Simulation summary

formula & symmetry & system & theory & N(E) within ~0.2 eV of EF [states/eV per atom] & average electron speed at the Fermi level [10⁵ m/s] & spin polarization near EF [%] & largest on-site spin moment [μB] \\
\hline
NiPtCoFe & Pmmm & +1.5% uniaxial strain along [010] & vdW-DF & 0.704 & 3.758 & -43.48 & 2.824 \\